compound; space group; system; functional; result
Ge1 Pb1 S2; P2_1/c; temperature: 600, bands: hse06, carriers: electrons, doping: 19; AMSET without the carriers' screening of phonons (r2SCAN's bands fitted to HSE06's, with spin-orbit coupling); "mobility of electrons at 600 K by AMSET 20 cm²/(V s); mobility of electrons at 600 K by AMSET along the second-best axis 19 cm²/(V s); share of polar phonons in the pure crystal's scattering of electrons at 600 K 97 %; rate at which polar phonons scatter electrons in the pure crystal at 600 K 171.9 per ps; mobility with 10¹⁹ electrons per cm³ at 600 K by AMSET 19 cm²/(V s); conductivity with 10¹⁹ electrons per cm³ at 600 K by AMSET 30 S/cm"
Ag1 Cu2 P7 Sn1; P2_1/m; temperature: 600, bands: hse06, carriers: electrons, doping: 19; AMSET without the carriers' screening of phonons (r2SCAN's bands fitted to HSE06's, with spin-orbit coupling); "mobility of electrons at 600 K by AMSET 188 cm²/(V s); mobility of electrons at 600 K by AMSET along the second-best axis 165 cm²/(V s); share of polar phonons in the pure crystal's scattering of electrons at 600 K 78 %; rate at which polar phonons scatter electrons in the pure crystal at 600 K 13.3 per ps; mobility with 10¹⁹ electrons per cm³ at 600 K by AMSET 108 cm²/(V s); conductivity with 10¹⁹ electrons per cm³ at 600 K by AMSET 173 S/cm"
Au2 Cu1 Ta1 Te4; P-42c; -; AMSET without the carriers' screening of phonons (r2SCAN's bands fitted to HSE06's, with spin-orbit coupling); "mobility of electrons at 600 K by AMSET 18 cm²/(V s); peak power factor with electrons at 600 K by AMSET 11.2 μW/(cm K²); Seebeck coefficient with 10¹⁹ electrons per cm³ at 600 K by AMSET -441 μV/K; peak figure of merit with electrons at 600 K for an assumed lattice 0.50; mobility of electrons at 600 K by AMSET along the second-best axis 21 cm²/(V s); rate at which polar phonons scatter electrons in the pure crystal at 600 K 51.0 per ps"
ordered Hg0.75Zn0.25S; I-42m; temperature: 600, bands: hse06, carriers: electrons, doping: 19; AMSET without the carriers' screening of phonons (r2SCAN's bands fitted to HSE06's, with spin-orbit coupling); "mobility of electrons at 600 K by AMSET 136 cm²/(V s); mobility of electrons at 600 K by AMSET along the second-best axis 135 cm²/(V s); share of polar phonons in the pure crystal's scattering of electrons at 600 K 96 %; rate at which polar phonons scatter electrons in the pure crystal at 600 K 99.6 per ps; mobility with 10¹⁹ electrons per cm³ at 600 K by AMSET 109 cm²/(V s); conductivity with 10¹⁹ electrons per cm³ at 600 K by AMSET 174 S/cm"
GeSiTe3; C2; temperature: 600, bands: hse06, carriers: electrons, doping: 19; AMSET without the carriers' screening of phonons (r2SCAN's bands fitted to HSE06's, with spin-orbit coupling); "mobility of electrons at 600 K by AMSET 22 cm²/(V s); mobility of electrons at 600 K by AMSET along the second-best axis 19 cm²/(V s); share of polar phonons in the pure crystal's scattering of electrons at 600 K 81 %; rate at which polar phonons scatter electrons in the pure crystal at 600 K 76.3 per ps; mobility with 10¹⁹ electrons per cm³ at 600 K by AMSET 17 cm²/(V s); conductivity with 10¹⁹ electrons per cm³ at 600 K by AMSET 27 S/cm"
Ba1 Ca1 Sn1; Pnma; temperature: 600, bands: hse06, carriers: electrons, doping: 19; AMSET without the carriers' screening of phonons (r2SCAN's bands fitted to HSE06's, with spin-orbit coupling); "mobility of electrons at 600 K by AMSET 53 cm²/(V s); mobility of electrons at 600 K by AMSET along the second-best axis 27 cm²/(V s); share of polar phonons in the pure crystal's scattering of electrons at 600 K 96 %; rate at which polar phonons scatter electrons in the pure crystal at 600 K 97.9 per ps; mobility with 10¹⁹ electrons per cm³ at 600 K by AMSET 48 cm²/(V s); conductivity with 10¹⁹ electrons per cm³ at 600 K by AMSET 77 S/cm"
Sn2TeSe; Pmc21; temperature: 600, bands: hse06, carriers: electrons, doping: 19; AMSET without the carriers' screening of phonons (r2SCAN's bands fitted to HSE06's, with spin-orbit coupling); "mobility of electrons at 600 K by AMSET 72 cm²/(V s); mobility of electrons at 600 K by AMSET along the second-best axis 62 cm²/(V s); share of polar phonons in the pure crystal's scattering of electrons at 600 K 83 %; rate at which polar phonons scatter electrons in the pure crystal at 600 K 80.9 per ps; mobility with 10¹⁹ electrons per cm³ at 600 K by AMSET 67 cm²/(V s); conductivity with 10¹⁹ electrons per cm³ at 600 K by AMSET 107 S/cm"
chalcopyrite BeSnAs2; -; temperature: 600, bands: hse06, carriers: electrons, doping: 19; AMSET without the carriers' screening of phonons (r2SCAN's bands fitted to HSE06's, with spin-orbit coupling); "mobility of electrons at 600 K by AMSET 149 cm²/(V s); share of polar phonons in the pure crystal's scattering of electrons at 600 K 91 %; rate at which polar phonons scatter electrons in the pure crystal at 600 K 30.6 per ps; mobility with 10¹⁹ electrons per cm³ at 600 K by AMSET 96 cm²/(V s); conductivity with 10¹⁹ electrons per cm³ at 600 K by AMSET 154 S/cm; Seebeck coefficient with 10¹⁹ electrons per cm³ at 600 K by AMSET -343 μV/K"
Al1 Si2 Te6 Tl3; P-31c; temperature: 600, bands: hse06, carriers: electrons, doping: 19; AMSET without the carriers' screening of phonons (r2SCAN's bands fitted to HSE06's, with spin-orbit coupling); "mobility of electrons at 600 K by AMSET 7 cm²/(V s); mobility of electrons at 600 K by AMSET along the second-best axis 9 cm²/(V s); share of polar phonons in the pure crystal's scattering of electrons at 600 K 95 %; rate at which polar phonons scatter electrons in the pure crystal at 600 K 225.3 per ps; mobility with 10¹⁹ electrons per cm³ at 600 K by AMSET 6 cm²/(V s); conductivity with 10¹⁹ electrons per cm³ at 600 K by AMSET 10 S/cm"
ordered Ga0.5Al0.5Te; R3m; temperature: 600, bands: hse06, carriers: electrons, doping: 19; AMSET without the carriers' screening of phonons (r2SCAN's bands fitted to HSE06's, with spin-orbit coupling); "mobility of electrons at 600 K by AMSET 137 cm²/(V s); mobility of electrons at 600 K by AMSET along the second-best axis 142 cm²/(V s); share of polar phonons in the pure crystal's scattering of electrons at 600 K 87 %; rate at which polar phonons scatter electrons in the pure crystal at 600 K 39.3 per ps; mobility with 10¹⁹ electrons per cm³ at 600 K by AMSET 92 cm²/(V s); conductivity with 10¹⁹ electrons per cm³ at 600 K by AMSET 147 S/cm"
BiCuSe2; Pnma; temperature: 600, bands: hse06, carriers: electrons, doping: 19; AMSET without the carriers' screening of phonons (r2SCAN's bands fitted to HSE06's, with spin-orbit coupling); "mobility of electrons at 600 K by AMSET 17 cm²/(V s); mobility of electrons at 600 K by AMSET along the second-best axis 17 cm²/(V s); share of polar phonons in the pure crystal's scattering of electrons at 600 K 88 %; rate at which polar phonons scatter electrons in the pure crystal at 600 K 131.2 per ps; mobility with 10¹⁹ electrons per cm³ at 600 K by AMSET 15 cm²/(V s); conductivity with 10¹⁹ electrons per cm³ at 600 K by AMSET 24 S/cm"
YScTe2Se2; P21/c; temperature: 600, bands: hse06, carriers: electrons, doping: 19; AMSET without the carriers' screening of phonons (r2SCAN's bands fitted to HSE06's, with spin-orbit coupling); "mobility of electrons at 600 K by AMSET 50 cm²/(V s); mobility of electrons at 600 K by AMSET along the second-best axis 1 cm²/(V s); share of polar phonons in the pure crystal's scattering of electrons at 600 K 66 %; rate at which polar phonons scatter electrons in the pure crystal at 600 K 112.9 per ps; mobility with 10¹⁹ electrons per cm³ at 600 K by AMSET 47 cm²/(V s); conductivity with 10¹⁹ electrons per cm³ at 600 K by AMSET 75 S/cm"
Ag1 Hg1 In1 Se3; C222_1; temperature: 600, bands: hse06, carriers: electrons, doping: 19; AMSET without the carriers' screening of phonons (r2SCAN's bands fitted to HSE06's, with spin-orbit coupling); "mobility of electrons at 600 K by AMSET 100 cm²/(V s); mobility of electrons at 600 K by AMSET along the second-best axis 107 cm²/(V s); share of polar phonons in the pure crystal's scattering of electrons at 600 K 98 %; rate at which polar phonons scatter electrons in the pure crystal at 600 K 106.5 per ps; mobility with 10¹⁹ electrons per cm³ at 600 K by AMSET 86 cm²/(V s); conductivity with 10¹⁹ electrons per cm³ at 600 K by AMSET 137 S/cm"
In1 Se1; Pnnm; temperature: 600, bands: hse06, carriers: electrons, doping: 19; AMSET without the carriers' screening of phonons (r2SCAN's bands fitted to HSE06's, with spin-orbit coupling); "mobility of electrons at 600 K by AMSET 76 cm²/(V s); mobility of electrons at 600 K by AMSET along the second-best axis 43 cm²/(V s); share of polar phonons in the pure crystal's scattering of electrons at 600 K 93 %; rate at which polar phonons scatter electrons in the pure crystal at 600 K 96.7 per ps; mobility with 10¹⁹ electrons per cm³ at 600 K by AMSET 67 cm²/(V s); conductivity with 10¹⁹ electrons per cm³ at 600 K by AMSET 108 S/cm"
Cd5Te4S; R3m; -; AMSET without the carriers' screening of phonons (r2SCAN's bands fitted to HSE06's, with spin-orbit coupling); "mobility of electrons at 600 K by AMSET 137 cm²/(V s); peak power factor with electrons at 600 K by AMSET 3.3 μW/(cm K²); Seebeck coefficient with 10¹⁹ electrons per cm³ at 600 K by AMSET -147 μV/K; peak figure of merit with electrons at 600 K for an assumed lattice 0.18; mobility of electrons at 600 K by AMSET along the second-best axis 137 cm²/(V s); rate at which polar phonons scatter electrons in the pure crystal at 600 K 77.2 per ps"
Bi1 Sb1 Te4; Cm; temperature: 600, bands: hse06, carriers: electrons, doping: 19; AMSET without the carriers' screening of phonons (r2SCAN's bands fitted to HSE06's, with spin-orbit coupling); "mobility of electrons at 600 K by AMSET 97 cm²/(V s); mobility of electrons at 600 K by AMSET along the second-best axis 87 cm²/(V s); share of polar phonons in the pure crystal's scattering of electrons at 600 K 92 %; rate at which polar phonons scatter electrons in the pure crystal at 600 K 69.2 per ps; mobility with 10¹⁹ electrons per cm³ at 600 K by AMSET 84 cm²/(V s); conductivity with 10¹⁹ electrons per cm³ at 600 K by AMSET 137 S/cm"